DFT results

With rev-vdW-DF2//r2SCAN+rVV10, we obtain for the reaction AsH3 → AsH2* + H* on Si0.5Ge0.5(100)(2×1) at 1 ML Cl coverage (one Cl on each dimer atom) (1.22 nm² cell) (remark: not checked against measurements; one random arrangement of the alloy) an E(adsorbed products) − E(separated reactants) of 0.28 eV.

With r2SCAN+rVV10//rev-vdW-DF2, we obtain for *CH2OH → *HCHO + *H over Cu(111) (remark: not checked against measurements) an energy change of the surface reaction, each species adsorbed on its own of -0.11 eV.

With RPBE//r2SCAN+rVV10, we obtain for the reaction MoOF4 → MoOF3* + F* on Mo(110) (clean surface) (1.12 nm² cell) (remark: not checked against measurements) a reaction energy from the separated reactants to the adsorbed products, with the surface annealed of -2.79 eV.

Calculations on the reaction CH4* → CH3* + H* on Ni-terminated δ-Ni2Si(100) (axes b < a < c) with rev-vdW-DF2 (remark: not checked against measurements) yield an energy change of the surface reaction, each species adsorbed on its own of 0.26 eV.

Calculations on the dissociation of adsorbed OH into adsorbed H and O on Al/Ni-terminated NiAl(110) with RPBE//rev-vdW-DF2 (remark: not checked against measurements) yield an energy change of the surface reaction, each species adsorbed on its own of -0.27 eV.

Calculations on surface decomposition of SiH2CH2CHCH2* to SiHCH2CHCH2* + H* on the Si termination of CoSi2(111) with RPBE//rev-vdW-DF2 (remark: not checked against measurements) yield an energy change of the surface reaction, each species adsorbed on its own of -0.25 eV.

Calculations on SiClF2* → SiClF* + F* on the Si-terminated (10-11) surface of hexagonal MoSi2 with RPBE//rev-vdW-DF2 (remark: not checked against measurements) yield an energy change of the surface reaction, each species adsorbed on its own of -0.17 eV.

Calculations on MoOCl4* + H* → MoOCl3* + HCl* on Si-terminated Mo3Si(110) with r2SCAN+rVV10//rev-vdW-DF2 (remark: this method puts whole depositions too far uphill) yield an energy change of the surface reaction, each species adsorbed on its own of 0.46 eV.

With RPBE//r2SCAN+rVV10, we obtain for the reaction O-H* + Mo(NtBu)2(NMe2)2 → O-Mo(NtBu)2(NMe2)* + HNMe2 (first ligand exchange) on (0001)-oriented α-Al2O3 with a hydroxylated surface, 15.3 bridge-bonded OH per nm² (1.37 nm² cell) (remark: not checked against measurements; other bonds change too) an overall reaction energy, from separated reactants to separated products of 0.36 eV and a reaction energy to the adsorbed product state, referenced to the separated reactants, before desorption of 2.07 eV.

Calculations on the reaction MoNF3* + H* → MoNF2* + HF* on Mo/N-terminated β-Mo2N(001) with RPBE//rev-vdW-DF2 (remark: this method puts whole depositions too far uphill) yield an energy change of the surface reaction, each species adsorbed on its own of 1.73 eV.

With rev-vdW-DF2, we obtain for the reaction CCCC* → 2 C2* on Al-terminated θ-CuAl2(001) (remark: not checked against measurements) an energy change of the surface reaction, each species adsorbed on its own of 0.01 eV.

Calculations on *WOF4 → *WOF3 + *F over W(110) with r2SCAN+rVV10//rev-vdW-DF2 (remark: this method puts whole depositions too far uphill) yield an energy change of the surface reaction, each species adsorbed on its own of -0.80 eV.

With optB88-vdW//r2SCAN+rVV10, we obtain for the reaction [C2H3O2]* + Hf(NMe2)4 → NMe2* + [C2H3O2]Hf(NMe2)3 (Hf(NMe2)4 = tetrakis(dimethylamido)hafnium) at a full inhibitor layer of acetic acid (bound by AcOH + NH2* → C2H3O2* + NH3; 4.3 per nm²) on amorphous Si3N4 film surface with NH2 and NH site densities of 4.3 and 4.3 nm⁻², respectively (1.16 nm² cell) (remark: not checked against measurements; its edge-sharing tetrahedra may be unusually reactive; one patch of a glass that a learned potential made; the slab has a lower form) an E(adsorbed products) − E(separated reactants) of -1.49 eV and an energy of the separated products relative to the separated reactants of -0.54 eV.

With RPBE//rev-vdW-DF2, we obtain for the reaction COH* → OH* + C* on Pt(111) (remark: not checked against measurements) an energy change of the surface reaction, each species adsorbed on its own of 1.55 eV.

With rev-vdW-DF2//r2SCAN+rVV10, we obtain for the reaction GeH3* → GeH* + H2(g) (elimination from an adsorbed fragment; the group's H leaves with one of its own H atoms) at two bonded surface atoms (Si-GeH3 and Si-H) on otherwise H-passivated Si(110) surface (1.25 nm² cell) (remark: not checked against measurements; the surface rearranged as it relaxed) a reaction energy with products at infinite separation of 1.08 eV, an energy of reaction to the adsorbed products (desorption not included) of 1.01 eV and a desorption energy of the gas-phase product of 0.08 eV.

With ωB97M-V//r2SCAN+rVV10, we obtain for the reaction BuNH2 → C4H10N* + H* (by N-H scission, opening one of the surface's Si-O bonds; BuNH2 = butylamine) on amorphous SiO2 with 4.1 OH per nm² (1.45 nm² cell) (remark: not checked against measurements; one patch of a glass that a learned potential made; the slab has a lower form) an E(adsorbed products) − E(separated reactants) of -0.67 eV.